a-InGaZnO₄ (low density, 5.53 g/cc), O atom (bonded to 1 In, 1 Ga and 1 Zn; 2.56 Å from the defect) at an O vacancy holding two H (charge +2; as one H on metal and a hydroxyl; the missing O was bonded to 1 In and 2 Ga; nearest metals Ga at 1.7 Å, In at 2.2 Å, Ga at 2.5 Å, Zn at 3.0 Å and Ga at 3.5 Å) by r2SCAN meta-GGA (remark: not checked against measurements; a learned potential made the glass; without the cell's charged background, about 0.2 eV higher per unit of positive charge; with the core hole its sign may differ) => ΔEB(O 1s, initial state) with respect to the pristine-film O average -0.31 eV, initial-state ΔBE(O 1s) vs. the same atom without the defect 0.08 eV